Calculations on trigonal C3HfTa2 in P-3m1, no. 164 (under biaxial strain of -3.6% in the (0001) plane, other dimensions fixed) with LDA (VWN) yield a density of states within about 0.2 eV of the Fermi level of 0.276 states/eV per atom.